## PbSnHgSe₃ [P2₁/m, #11]
HSE06 hybrid DFT results
a: 8.792 angstrom
cell parameter along the b axis: 4.263 angstrom
c-axis lattice parameter: 9.803 angstrom
ρ: 6.920 g/cm³
average nearest-neighbor distance: 2.725 angstrom
conventional-cell β: 94.26 °

## Zr₅Cu₂Al [I4/mmm, #139]
r2SCAN meta-GGA results
a: 4.331 angstrom
c-axis lattice parameter: 16.25 angstrom
ρ: 6.648 g/cm³
average nearest-neighbor distance: 2.891 angstrom